Within DD-RSH-CAM, with the vacuum from r²SCAN+rVV10, a (10-14)-oriented rhombohedral LiTlO2 surface in R-3m, #166 is found to have an ionisation energy by DD-RSH-CAM of 6.73 eV and an electron affinity by DD-RSH-CAM of 3.85 eV.